* Cu$_2$Sb$_2$Se$_5$, neutral Sb vacancy defect (v$_{Sb}$) in a sheet, pure-element reservoirs, 36-atom supercell: r2SCAN formation energy 1.11 eV
* trigonal Ti$_{10}$Ga$_6$N (P$\bar{3}$1m, trigonal): HSE06 density of states within about 0.4 eV of the Fermi level 0.626 states/eV per atom
* monoclinic Y$_3$Ru$_4$Sb (C2/m, monoclinic): r2SCAN density of states within about 0.4 eV of the Fermi level 0.533 states/eV per atom
* CaGa2Al2 (P4/nmm), (100) surface, 8.6 Å film: r2SCAN+rVV10 (remark: doubtful: it includes the strain energy of another functional's geometry) surface energy 0.98 J/m²
* monoclinic Ni$_2$PtF$_8$ (C2/m, monoclinic): HSE06 (remark: not the ground state) volume 12.0 Å³ per atom
* Nb5SiAs2 (I4/mcm), (100) surface, 10.0 Å film: PBEsol work function 4.20 eV
* rhombohedral Mg$_2$Pd$_4$AuBi (R$\bar{3}$m, rhombohedral): r2SCAN density of states within about 0.2 eV of the Fermi level 0.361 states/eV per atom
* tetragonal Mg$_4$RhCu(100) slab (I422, tetragonal), 9.5 Å thin film: PET-MAD-S 1.6 (machine-learned potential) surface energy 1.37 J/m²
* tetragonal Sr$_3$CaFe$_4$O$_{12}$ (P4/mmm, tetragonal), neutral O vacancy defect (v$_{O}$) (site 2 of 3), 40-atom supercell: PBEsol density of states within about 0.4 eV of the Fermi level 0.287 states/eV per atom, spin polarisation near the Fermi level -40.63 %, largest spin moment on one atom 2.789 μB
* trigonal MgCd$_2$ZnSe$_4$(11$\bar{2}$0) slab (P3m1, trigonal), 6.3 Å thin film: SevenNet-l3i5 (machine-learned potential) surface energy 0.31 J/m²
* trigonal Ta$_5$Nb$_3$C$_2$N$_2$ (P3m1, trigonal), neutral C vacancy defect (v$_{C}$) (site 2 of 2), pure-element reservoirs, 48-atom supercell: r2SCAN+SOC formation energy 3.06 eV
* MgCu2SiS4 (Pmn21), As substituting for Cu, 1 in 8: HSE06 computed widest gap near the Fermi level 2.304 eV, computed gap between filled and empty levels 2.304 eV [experimental value: undoped MgCu2SiS4 (orthorhombic, Pmn21): band gap 3.2 eV]
* tetragonal SrCa$_2$Ga$_2$(101) slab (P4/mbm, tetragonal), 7.7 Å thin film: v2-sregTM (remark: doubtful) density of states within about 0.2 eV of the Fermi level 0.677 states/eV per atom
* orthorhombic CuPS(010) slab (Pnma, orthorhombic), 8.8 Å thin film: r2SCAN surface energy 0.53 J/m²
* monoclinic In$_3$GaS$_4$Te$_2$ (Cm, monoclinic), neutral In vacancy defect (v$_{In}$) (site 3 of 3), 30-atom supercell: mBEEF (remark: doubtful: a missing or small moment may come from starting with too little spin, or none) density of states within about 0.4 eV of the Fermi level 0.157 states/eV per atom
* Hg2GeTe4 (I-4), In substituting for Hg (site 1 of 2), 1 in 10: r2SCAN lattice constant a 6.197 Å, lattice constant c 12.30 Å, mean distance from the doped site to its 4 nearest neighbours 2.860 Å, change in volume per atom 0.476 %
* monoclinic ordered CdI$_{1.25}$Br$_{0.75}$ (Pm, monoclinic): HSEsol computed band gap 3.17 eV
* monoclinic FeIr$_2$ (P2$_1$/m, monoclinic), neutral O in an interstitial position (O$_{i}$), 24-atom supercell, Ir-rich conditions: HSE06 (remark: doubtful: it includes the strain energy of another functional's geometry) formation energy 2.13 eV
* tetragonal Sr$_3$Zr$_2$RuO$_9$ (P4/mmm, tetragonal), neutral O vacancy defect (v$_{O}$) (site 2 of 4), 30-atom supercell: r2SCAN density of states within about 0.4 eV of the Fermi level 0.137 states/eV per atom, spin polarisation near the Fermi level -78.65 %, net spin moment of the cell 2.031 μB, largest spin moment on one atom 0.684 μB
* monoclinic ordered ZrS$_{1.75}$Se$_{0.25}$ (Cm, monoclinic), 2D form, layer count 1: LDA mean electron effective mass 0.41 electron masses
* monoclinic ordered HgS$_{0.6}$Se$_{0.4}$ (C2, monoclinic), substitutional Cl impurity at the S site (Cl$_{S}$) (site 2 of 2), 16.7% Cl substitution: r2SCAN lattice constant a 13.63 Å, lattice constant b 6.105 Å, lattice constant c 9.602 Å, mean distance from the doped site to its 4 nearest neighbours 2.939 Å, change in volume per atom 3.353 %
* NiZn2Al6 (P-62m), (10-10) surface, 17.9 Å film: MACE-MPA-0 (machine-learned potential) surface energy 0.80 J/m²
* tetragonal CaMgGe(001) slab (P4/nmm, tetragonal), 14.6 Å thin film: HSE06 ionization potential 2.28 eV
* rock-salt ScSe, substitutional Pd impurity at the Sc site (Pd$_{Sc}$), 1 out of 16: MS-PBEl density of states within about 0.4 eV of the Fermi level 0.561 states/eV per atom